* clean Si(001)-(2×1) surface, band of the Sb-H stretch of SbH2 bonded to Si (the lower in wavenumber of 2 such; one mode per cell) at the reacting site after the step SbH3(g) → SbH2* + H* (at the two atoms of one dimer (bare Si and bare Si)), 2.4 nm² surface cell: r2SCAN+rVV10 (remark: the product may have lower forms) harmonic normal-mode frequency 1863 cm^-1, anharmonic frequency (Morse estimate) 1779 cm^-1, harmonic frequency with H replaced by D 1323 cm^-1
* α-cristobalite SiO2(101) surface with 4.9 single silanol groups per nm², band of the rock of CH3 bonded to N (the 3rd highest in wavenumber of 5 such; 2 modes per cell) at the reacting site after the step O-H* + SiMe2(NMe2)2 → O-SiMe(NMe2)2* + CH4, 1.6 nm² surface cell: GGA-PBEsol (remark: such values missed their lab check in r2SCAN+rVV10; the product may have lower forms) intensity-weighted band center in the harmonic approximation 1134 cm^-1